DFT-r2SCAN run on orthorhombic W5Pt3 [Cmmm] finished: modulus of rigidity = 141 GPa, Young's modulus (Y) = 368 GPa